Formula  Space group  System  Theory  Remark  Result  lab value
Nb4VN5  #187  -  PET-OMat-S (machine-learned potential)  -  lowest zone-center optical phonon frequency (negative if imaginary) 104.3 cm^-1  -
Zr2Ti3N5  R-3m  +2% uniaxial strain along [1-100], other dimensions held  PBE  -  density of states within about 0.2 eV of the Fermi energy 0.427 states/eV per atom; strain energy per atom 5.491 meV atom⁻¹; tension-positive uniaxial stress 8.409 GPa  -
BaO  P4/nmm  -  GW (G0W0@PBE)  -  computed lowest direct bandgap 3.982 eV  BaO (NaCl type, Fm-3m): smallest direct gap = 3.98 eV (single crystal, 2 K, direct gap at X point)
ordered AlP0.5As0.5  #8  -  PBE  doubtful: it includes the strain energy of another functional's geometry  formation energy per atom -0.55 eV/atom  -
GaSe  P-6m2  -  PBE+D3(BJ)  -  CBM effective mass 0.11 m_0  GaSe (phase not stated): electron mass = 0.5 m_e (in the basal plane)
Hf3Al3C5  P63/mmc  +1% biaxial strain in the (0001) plane  PBE  -  out-of-plane strain normal to (0001) -0.499 %  -
ZrNiSi2  #26  -  MACE-MPA-0 (machine-learned potential)  -  cell volume per atom 15.0 Å³/atom  -
PtNi3GeSi3  #6  +1% axial strain in the [100] direction  PBEsol  -  lattice parameter a 5.285 Å; lattice parameter b 3.430 Å; cell parameter along the c axis 5.724 Å; mass density 8.452 g/cm³; nearest-neighbor distance averaged over all atoms 2.321 Å; minimum distance from Ni to its nearest neighbors 2.240 Å  -
HgZnTe2  P3m1  -  Stillinger-Weber (force field)  without LO-TO splitting  highest-frequency Γ mode without LO–TO splitting 266 cm^-1  -
zinc(II) oxide (ZnO)  #36  -  PBE  doubtful  lattice parameter b 5.694 Å; cell parameter along the c axis 5.304 Å  -
B1 lanthanum arsenide  -  -  PBEsol  -  arithmetic mean of the Voigt and Reuss shear moduli 42.39 GPa; Hill-averaged Young's modulus 106.2 GPa; elastic modulus C11 170.1 GPa; elastic modulus C12 22.34 GPa; elastic modulus C44 28.71 GPa  -
Li2CuW2O8  #2  -  revPBE  doubtful  direction-averaged hole mass m_h (harmonic mean) 1.532 m_0  -